The (010) surface plane of In5Cl3I2 in C2/m (7.2 Å thick) was studied in DFT (PBEsol) (remark: doubtful: the cell's symmetry or starting geometry may have kept it from a lower structure), where its E_vac − E_CBM equals 4.09 eV. Within HSE06 hybrid DFT, the (100) surface plane of Ba4Bi2O in I4mm (10.4 Å thick) is found to have an E_vac − E_CBM of 1.83 eV. Within DFT-LDA, a 2D sheet of Janus SnSSe (N = 3 layers) (remark: doubtful) is found to have an E_vac − E_CBM of 6.01 eV. A sheet of Al2Si2P3Br3 in P31m (3 layers) was studied in sX-LDA (remark: doubtful), where its E_vac − E_CBM equals 4.01 eV. In experiments on TiO2 (anatase, I41/amd), the electron affinity is 3.9 eV. Within WC, the (110) surface plane of anatase TiO2 (4.0 Å thick) is found to have an E_vac − E_CBM of 4.15 eV. Within DFT-LDA, a 2D sheet of Sb2STe2 in Pm (thickness 1 layer) (remark: doubtful) is found to have an E_vac − E_CBM of 4.81 eV. Within DFT (PBEsol), the (11-20) surface of WTi2SiC4 in P3m1 (6.5 Å film) is found to have an E_vac − E_CBM of 3.83 eV. The (10-10) surface plane of MgPb3S2Se2 in R-3m (5.9 Å thick) was studied in HSE06 hybrid DFT, where its E_vac − E_CBM equals 3.77 eV. Within HSE06 hybrid DFT, the (10-10) surface plane of CaCuBi in P63mc (15.9 Å thick) (remark: doubtful) is found to have an E_vac − E_CBM of 3.87 eV. A 2D sheet of Cu2SnBr6 in R-3 (thickness 1 layer) was studied in r2SCAN+D3(BJ), where its E_vac − E_CBM equals 5.34 eV. Within DFT (PBEsol), the (010) surface plane of BiInO3 in Pna21 (8.4 Å thick) is found to have an E_vac − E_CBM of 3.26 eV. The (111) surface plane of antifluorite K2Po (14.3 Å thick) was studied in r2SCAN+D4, where its E_vac − E_CBM equals 1.55 eV.